PET-OMat-S (machine-learned potential) run on MnNi₅ (P-6m2) finished: G_Hill = 80.51 GPa, E_Hill = 212.2 GPa, elastic stiffness c11 = 327.9 GPa, elastic stiffness c12 = 158.3 GPa, elastic stiffness c13 = 106.8 GPa, elastic stiffness c33 = 348.2 GPa
MACE-MPA-0 (machine-learned potential) run on Ti₃Ru (Cmcm) finished: G_Hill = 44.39 GPa, E_Hill = 121.2 GPa, ΔE relative to Immm = 69.42 meV per atom, Poisson's ratio (Voigt–Reuss–Hill average) = 0.365, polycrystalline longitudinal sound velocity = 5.663 km s⁻¹, transverse sound velocity v_t of the polycrystalline aggregate = 2.612 km s⁻¹